First-principles data

Crystal, Symmetry, System, Functional, Remark, Result
GaAlO₃, "R3c, no. 161", "(112̄0) surface, 9.8 Å thick film", PBE+D3, -, electron affinity (EA) 4.76 eV
aluminum(III) oxide, "R3̄, no. 148", "phosphorus incorporated on the oxygen sublattice (PO), 1 in every 24 substituted", PBEsol, -, a-axis lattice constant 4.880 Å; unit-cell parameter c 13.69 Å; average nearest-neighbor distance at the 4-coordinate dopant site 2.306 Å; volume change per atom 4.355 %
W₂MoS₄Se₂, "Cm, no. 8", "2D sheet, 2L", PBE+D3(BJ), doubtful, electron affinity (EA) 3.87 eV
Sr2ZrSnO6, I4/m, -, PBE, -, a-axis lattice constant 5.790 Å; unit-cell parameter c 8.339 Å; density 5.715 g/cm³; mean nearest-neighbor separation 2.195 Å; shortest interatomic distance d_min 2.080 Å
defect chalcopyrite manganese gallium sulfide, -, "zinc incorporated on the gallium sublattice (ZnGa) (site 2 of 2), doped with 10% zinc", PBE, -, a-axis lattice constant 5.444 Å; unit-cell parameter c 10.54 Å; average nearest-neighbor distance at the 4-coordinate dopant site 2.351 Å; volume change per atom -0.832 %
Ag₃In, -, "slab model of the (111) surface, t ≈ 10 Å, outermost In atoms replaced with Au", PBEsol, -, theoretical bandgap energy 0.00 eV
AlB2-type molybdenum diboride, -, -, r2SCAN, -, DOS near EF (about ±0.2 eV) 0.475 states/eV per atom; average Fermi velocity 6.708 10⁵ m/s
Fe₅Si₃, "P6₃/mcm, no. 193", "cobalt incorporated on the iron sublattice (CoFe) (8-fold site), 1 in every 20 substituted", PBEsol, -, DOS near EF (about ±0.4 eV) 0.866 states/eV per atom; spin polarization near the Fermi level -35.56 %; M_tot per cell 27.94 Bohr magnetons; largest atomic spin magnetic moment 1.685 Bohr magnetons
rhombohedral bismuth iron oxide, "R3c, no. 161", "neutral interstitial oxygen (Oᵢ), supercell size: 30 atoms", RPBE, -, M_tot per cell 0.000 Bohr magnetons; largest atomic spin magnetic moment 3.729 Bohr magnetons
TiGeO₄, "P6₃mc, no. 186", -, LDA, -, V/N 21.8 A^3/atom
TaMoSe2Te2, P3m1, "Bi substituting for Te (next to 3 Mo), under +1.2% of biaxial strain in the (0001) plane, 25% Bi", rev-vdW-DF2, -, a-axis lattice constant 3.531 Å; unit-cell parameter c 13.46 Å; average nearest-neighbor distance at the 3-coordinate dopant site 2.974 Å; volume change per atom 0.120 %
IrPtSi₂, "Cm, no. 8", "neutral vacant iridium site (VIr) (site 3 of 3), supercell size: 32 atoms", PBEsol, -, DOS near EF (about ±0.4 eV) 0.191 states/eV per atom
Al3PN2, Cmc21, -, MACE-MPA-0 (machine-learned potential), -, V/N 13.3 A^3/atom
silver diphosphide, "P2₁/c, no. 14", "selenium incorporated on the phosphorus sublattice (SeP) (5-fold site), 1 in every 16 substituted", LDA, doubtful: it includes the strain energy of another functional's geometry, energy of substitution 0.82 eV
SnCuO₂, "P4mm, no. 99", -, PBE+D3(BJ), -, a-axis lattice constant 3.830 Å; unit-cell parameter c 4.241 Å; density 5.718 g/cm³; mean nearest-neighbor separation 2.025 Å; avg. interlayer spacing 4.241 Å
trigonal iron thiogallate, -, "2D sheet, number of layers: 1", rev-vdW-DF2, -, mean nearest-neighbor separation 2.287 Å; vertical height h between the lowest and highest atoms 9.111 Å; a-axis lattice constant 3.620 Å